{"formula": "reaction Sc(MeCp)3* → Sc(cyclo[C(CH2)CHCHCHCH])(MeCp)2* + H* on Al/Sc-terminated Al3Sc(111) precovered with 2.5 CH3CH(CH2)CH3 per nm²", "case": "cell cross-section 2.03 nm^2", "xc": "r2SCAN+rVV10//rev-vdW-DF2", "remark": "the same calculation in rev-vdW-DF2 missed its lab check on clean surfaces' barriers; the surface itself rearranges; the layer rearranges into a higher form than its reference, and a lower one may exist; any barrier to entering the layer is left out", "transition-state energy relative to the gas-phase reactant [eV]": -0.16}
{"formula": "zinc blende ZnO co-doped with 16.7% Na and 16.7% B on the cation sites", "case": "σ = 0, single SQS configuration, Zn32Na8B8O48", "xc": "r2SCAN", "remark": "not checked against measurements", "lattice parameter a [Å]": 4.490}
{"formula": "initially bare α-Al2O3(0001), then modified (O replaced by 2 F: 2.9 per nm²)", "case": "recoil ejection of F from the surface, kick along the outward normal to the F atom, which has 2 F-Al bonds to the surface and lies 0.32 Å below the highest atom, 1.37 nm² cell at 0 K", "xc": "r2SCAN", "remark": "not checked against measurements", "vertical dissociation energy for removing a neutral fluorine atom at fixed geometry [eV]": 7.69}
{"formula": "cubic NiAl", "sg": "Pm-3m", "case": "randomly distributed Ag_Al substitutional defects, 6% of Al sites, equivalent to 2.8 per 100 total lattice sites", "xc": "LDA on PBEsol geometries", "electronic density of states at the Fermi energy, N(E_F) [states/(eV atom)]": 0.42}
{"formula": "Si4O5N2 with an amorphous structure", "case": "reaction Si-N + HBr → Si-Br + H-N of one molecule with one Si-N bond, for one 1.75 Å Si–N linkage singled out for a low-lying reaction product, its attacked Si joined to 2 O and 2 N and its outgoing N bridging 3 Si at 88° and 137° to the linkage", "xc": "r2SCAN on r2SCAN+rVV10 geometries", "remark": "barely checked against measurements; a learned potential made the glass; probably about 0.2 eV too low, to judge by coupled cluster on molecules", "energy of the activated complex relative to the free gas and the bare glass [eV]": 0.93, "activation energy relative to the molecule's lowest-energy state next to the bond [eV]": 0.86}
{"formula": "rhombohedral ZnInGaO4", "sg": "R3m", "case": "Mn dopant on a Ga site, ordered structure, neutral charge state, 4 unpaired electrons, defect concentration 1×10²⁰ cm⁻³", "xc": "PBEsol (partly with r2SCAN force constants) + T-matrix and Boltzmann transport", "remark": "the same calculation in r2SCAN missed its lab check; leaves out scattering by the defect's spin or reorientation; the real, disordered material conducts heat much less well", "average phonon-defect relaxation rate 1/τ at 0.5 THz, mass mismatch only [ns⁻¹]": 0.00029, "average phonon-defect relaxation rate 1/τ at 1 THz, mass mismatch only [ns⁻¹]": 0.0046, "average phonon-defect relaxation rate 1/τ at 1.5 THz, mass mismatch only [ns⁻¹]": 0.026, "average phonon-defect relaxation rate 1/τ at 2 THz, mass mismatch only [ns⁻¹]": 0.066, "average phonon-defect relaxation rate 1/τ at 3 THz, mass mismatch only [ns⁻¹]": 0.16, "average phonon-defect relaxation rate 1/τ at 4 THz, mass mismatch only [ns⁻¹]": 0.95}
{"formula": "HfF4(100)", "case": "reaction Hf(CF3COO)4* → Hf vacancy + Hf(CF3COO)4(g) at a top Hf atom (originally bonded to 6 F), 1.52 nm^2 surface supercell", "xc": "HSE06-D3(BJ)//r2SCAN+rVV10", "remark": "not checked against measurements; a state may be metastable", "desorption energy of the volatile etch product [eV]": 3.88}
{"formula": "excess chlorine atom in a-Ta50C25N25", "case": "in one cell, at the highest saddle of the easiest endless path, with nearby atoms Ta 2.29, Ta 2.32, C 2.40, Ta 2.41, C 2.54, C 2.59, N 2.59, C 2.62 Å away, without zero-point energy", "xc": "RPBE on rescaled r2SCAN geometries", "remark": "not checked against measurements; a site's energy may be too low, if the glass itself settled; a most stable site has a host atom moved to another place, and a lower one may have been missed; for H in metallic glasses such barriers are mostly above the measured ones; a learned potential made the glass", "activation energy for diffusion [eV]": 4.24}
{"formula": "bare Pt(111) slab", "case": "surface Pt atom (bonded to 9 Pt, and to C of the adsorbate; 0.1 Å above the adsorbate-free surface's top heavy atom; one of 3 alike) beside the adsorbed product of the step CCTBA → CO* + C11H10Co2O5* (CCTBA dissociates at its Co-C bond), areal coverage of 0.94 per square nanometer", "xc": "PBEsol ΔSCF on r2SCAN+rVV10 geometries", "remark": "its lab check passed, but had no case like this; the program warned about the relaxation's electronic state; the product may have lower forms", "binding energy of the Pt 4f7/2 photoemission line (zero at the Fermi level, calibrated using one measured line) [eV]": 71.17, "Pt 4f7/2 CLS relative to the substrate component [eV]": 0.10}
{"formula": "hexagonal ZnS", "sg": "P6_3mc", "case": "WZ, [10-10] tension, other σ_ij = 0", "xc": "RPBE", "remark": "not checked against measurements", "engineering strain at the peak of the tensile stress–strain curve [%]": 12.5}
{"formula": "amorphous Ga2O3", "case": "O atom (bonded to 3 Ga; 3.17 Å from the defect) at an O vacancy (charge 0; the missing O was bonded to 3 Ga; nearest metals Ga at 1.4 Å, Ga at 1.7 Å, Ga at 2.5 Å, Ga at 3.3 Å and Ga at 3.4 Å)", "xc": "LAK on r2SCAN geometries", "remark": "such values missed their lab check; a learned potential made the glass", "C_Q (e²qQ/h) of ¹⁷O [MHz]": 5.34}
{"formula": "hydroxylated monoclinic (-111) HfO2 with surface densities of 2.3 × 10¹⁴ cm⁻² terminal OH, 2.3 × 10¹⁴ cm⁻² bridging OH and 2.3 × 10¹⁴ cm⁻² H2O", "case": "surface Hf atom (bonded to 7 O; 2.0 Å below the adsorbate-free surface's top heavy atom) beside reacted HF (split into F (on Hf) and H (on O)), areal coverage of 0.76 per square nanometer", "xc": "r2SCAN on r2SCAN+rVV10 geometries", "remark": "other products may be lower", "ground-state partial charge on Hf from Bader analysis [e]": 2.68, "final-state Bader charge of Hf, including the core-hole charge [e]": 2.83}
{"formula": "monoclinic ZrO2", "sg": "P2_1/c", "case": "baddeleyite-type, a < b < c setting, β = 99°, relaxed (pure) shear on the (011)[100] slip system", "xc": "r2SCAN", "remark": "this method missed its lab check; the functionals may not fail in the same way", "theoretical shear strength normalised by the shear modulus": 0.119}
{"formula": "α-cristobalite SiO2(101) with 4.9 single silanols per nm²", "case": "band of the bend of OH bonded to In and Si (one mode per cell) at the reacting site before the step In-O-H* + HfCl4 → In-O-HfCl3* + HCl (earlier: InMe3 binds at O-H and loses Me as CH4, then H2O replaces the grafted group's Me with OH, releasing CH4 (twice)), 1.6 nm² cell", "xc": "PBEsol", "remark": "not checked against measurements; rough, from few k-points", "IR intensity per cell summed over both in-plane directions [km/mol]": 120}
{"formula": "polar orthorhombic (Pca21) ZrO2 with Ce on 12.5% of the cation sites", "case": "clamped to the polar phase's (111) plane at -2% biaxial strain, in its own lowest orientation, one quasi-random Zr28Ce4O64 cell", "xc": "LDA", "remark": "not checked against measurements", "minimum pseudocubic lattice parameter [Å]": 5.048, "pseudocubic lattice parameter b_pc, with a_pc ≤ b_pc ≤ c_pc [Å]": 5.073, "maximum pseudocubic lattice parameter [Å]": 5.191}
{"formula": "rock-salt MgO with 2 Sc for Mg and 2 Li for Mg in 16 formula units", "case": "lowest arrangement found, stress-free, space group C2/m, pseudocubic axes a ≤ b ≤ c, single domain at 0 K and fixed strain", "xc": "r2SCAN+rVV10 with PBEsol's Born charges and ε∞", "remark": "not checked against measurements; r2SCAN+rVV10 misses the rise in permittivity seen in real (Be,Mg)O films", "effective dielectric constant along the c axis over a ±1 MV/cm field range": 12.0, "c-axis induced polarization at E = 1 MV/cm [μC/cm2]": 0.97, "ESD at 1 MV/cm along c [J/cm³]": 0.49}
{"formula": "non-polar orthorhombic (Pbcn) HfO2 with Se on 3.12% of the anion sites", "case": "stress-free, Hf32O62Se2 cell", "xc": "HSE06 on r2SCAN+rVV10 geometries", "remark": "not checked against measurements", "computed band gap E_g (counting any defect levels) [eV]": 4.00}
{"formula": "the gas-phase dissociative electron attachment e⁻ + Sb(NEtMe)2(OH) → Sb(NEtMe)2 + OH⁻", "xc": "ωB97M-V//ωB97X-D3(BJ)", "remark": "not checked against measurements", "E_th (thermochemical, 0 K) [eV]": 1.95}
{"formula": "TiSi", "sg": "Pnma", "case": "La on Ti's site, rich limits set by the pure elements or spontaneous vacancies, ignoring other compounds", "xc": "PBEsol on r2SCAN geometries", "remark": "not checked against measurements", "solution energy of La under Ti-rich conditions, relative to bulk La [eV]": 3.18, "solution energy of La under Si-rich conditions, relative to bulk La [eV]": 1.47}
{"formula": "the reaction Hf(CH3O)(MeCp)2(CH2)* → Hf(CH3O)(MeCp)2* + CH2* on Hf/N-terminated HfN(100)", "xc": "harmonic transition-state theory on rev-vdW-DF2", "remark": "this method missed its lab check on barriers; only an estimate, as no saddle converged", "base-10 logarithm of the forward reaction rate constant in s⁻¹ at 200 °C": -0.8, "base-10 logarithm of the forward reaction rate constant in s⁻¹ at 300 °C": 1.9, "base-10 logarithm of the forward reaction rate constant in s⁻¹ at 400 °C": 3.7, "log10 of the backward rate constant in site⁻¹ s⁻¹ at 300 °C and unit coverages": 5.5}
{"formula": "bare TiN(100)", "case": "N atom (in C4H10N; bonded to 2 C, and to Ti of the surface) of the adsorbed product of the step Ta(NtBu)(NEt2)3 → Ta(NtBu)(NEt2)2* + NEt2*, coverage 0.86 per nm²", "xc": "r2SCAN on r2SCAN+rVV10 geometries", "remark": "the product may have lower forms", "ground-state partial charge on N from Bader analysis [e]": -1.23}
{"formula": "Si–N bond cleavage in SiH(OH)2-NHSiH3 (a silicon nitride cluster model) by HF2⁻ with NH4⁺ in aqueous solution", "case": "explicit solvation by 3 extra waters, 1 molar etchant in preassociated form, associative channel", "xc": "LC-ωPBE-D3(BJ)/SMD//B3LYP-D4", "remark": "this method missed its lab check", "free energy of the product complex with respect to the isolated reactants at 25 °C [kJ mol⁻¹]": -17.4}
{"formula": "2H-WS2", "sg": "P6_3/mmc", "case": "H at an interstitial site complexed with a Mo dopant on a W site, 2H polytype, at the measured lattice, charge -1, Cs symmetry, local vibrational mode: the 2nd highest of 4, a bend or wag of H across its bond to S", "xc": "PBEsol", "ω_harm [cm^-1]": 756}
{"formula": "Si(100)-(2×1):H (one H per dimer atom)", "case": "reaction Si-H* + SiH3Me → Si-SiH2Me* + H2 (ligand exchange on a hydrogen-ended surface), slab area 1.18 nm² per cell", "xc": "transition-state theory on HSE06-D3(BJ)//r2SCAN+rVV10 with a ωB97M-V cluster correction", "remark": "not checked against measurements; a lower path may exist", "log10 surface reaction rate constant (s⁻¹, from the adsorbed state, 300 °C)": -12.0, "log10 surface reaction rate constant (s⁻¹, from the adsorbed state, 400 °C)": -8.5}